DFT results

Compound  System  Method  Remark  Integrated IR absorption intensity per cell, polarised along the surface normal [km/mol]
α-cristobalite SiO2(101) with 4.9 single silanols per nm²  band of the O-H stretch of OH bonded to B and Hf (mixed with the O-H stretch of weakly hydrogen-bonded OH bonded to Si; one mode per cell) at the reacting site after the step B-O-H* + HfCl4 → B-O-HfCl3* + HCl (earlier: BCl3 binds at O-H and loses Cl as HCl, then H2O replaces the grafted group's Cl with OH, releasing HCl (twice)), 1.6 nm² cell  r2SCAN+rVV10  not checked against measurements; the product may have lower forms  24
otherwise H-saturated Si(111) surface  band of the symmetric Si-Cl stretch of Cl bonded to Si (mixed with the Si-Si stretch of SiH bonded to two Cl and Si; one mode per cell) at the reacting site after the step SiHCl3(g) → SiHCl2* + Cl* (at two neighbouring top atoms (bare Si and bare Si)), 1.2 nm² surface cell  DFT-PBEsol  not checked against measurements; the product may have lower forms  27